{"formula": "B2AsP", "sg": "P-4m2", "case": "V_B", "xc": "r2SCAN with HSE06 band edges", "remark": "further charges may be stable", "300 K emission peak width (FWHM) for capture of a CBM electron by the 0 charge state [eV]": 0.19}
{"formula": "o'-P2O5", "sg": "Pnma", "case": "F_O, on the 4c site with fractional coordinates (0.14, 0.25, 0.66)", "xc": "r2SCAN+rVV10 with HSE06 band edges", "full width at half maximum of the emission band at 300 K for hole capture at charge -1 [eV]": 0.97}
{"formula": "wurtzite-stannite Cu2CdGeS4", "sg": "Pmn2_1", "case": "N_S, 2a position with (x, y, z) = (0, 0.7, 0.35)", "xc": "r2SCAN with HSE06 band edges", "remark": "further charges may be stable", "300 K emission peak width (FWHM) for capture of a CBM electron by the 0 charge state [eV]": 0.22}
{"formula": "T2-MgAl2C2", "case": "B_C", "xc": "r2SCAN with HSE06 band edges", "300 K emission peak width (FWHM) for capture of a CBM electron by the 0 charge state [eV]": 0.40}
{"formula": "NaBa3TaO6", "sg": "R-3c", "case": "Ba vacancy", "xc": "r2SCAN with HSE06 band edges", "300 K emission peak width (FWHM) for capture of a CBM electron by the -1 charge state [eV]": 0.67}
{"formula": "BaZn2(PO4)2", "sg": "P21/c", "case": "Li on Zn's site, site 4e at 0.43 0.07 0.71", "xc": "r2SCAN with HSE06 band edges", "remark": "further charges may be stable", "300 K emission peak width (FWHM) for capture of a CBM electron by the 0 charge state [eV]": 0.82}
{"formula": "Sc2(SeO3)3", "sg": "P6_3/m", "case": "N_O, site multiplicity 6, Wyckoff letter h, frac. coords 0.13 0.51 0.25", "xc": "r2SCAN with HSE06 band edges", "300 K emission peak width (FWHM) for capture of a CBM electron by the 0 charge state [eV]": 0.64}
{"formula": "Al4SnO7", "sg": "Pmn2_1", "case": "In_Sn", "xc": "r2SCAN with HSE06 band edges", "full width at half maximum of the emission band at 300 K for hole capture at charge -1 [eV]": 0.66}
{"formula": "Sc2W3O12", "sg": "Pbcn", "case": "O_i", "xc": "r2SCAN with HSE06 band edges", "remark": "further charges may be stable", "full width at half maximum of the emission band at 300 K for hole capture at charge -2 [eV]": 0.68}
{"formula": "Zn3SeS2", "sg": "Cc", "case": "Ni_Zn, 4a position with (x, y, z) = (0.02, 0.41, 0.01)", "xc": "r2SCAN with HSE06 band edges", "full width at half maximum of the emission band at 300 K for hole capture at charge -1 [eV]": 0.27}
{"formula": "AgInGeTe4", "sg": "I-4", "case": "Sb on Ge's site", "xc": "r2SCAN+rVV10 with HSE06 band edges", "remark": "further charges may be stable", "full width at half maximum of the emission band at 300 K for hole capture at charge 0 [eV]": 0.21}
{"formula": "perovskite KMgF3", "case": "F_i", "xc": "r2SCAN with HSE06 band edges", "300 K emission peak width (FWHM) for capture of a CBM electron by the 0 charge state [eV]": 1.06}